With r2SCAN+rVV10, we obtain for initially bare bixbyite In2O3(111), after adsorbing 10.1 HF per nm² (1.78 nm² cell) (remark: a rebuilt layer, which a real surface needn't reach; from a provisional projection) a mean F-In ICOHP (added F bonded to 1 In) of -4.58 eV and a mean F-In bond order ICOBI (added F bonded to 1 In) of 0.45.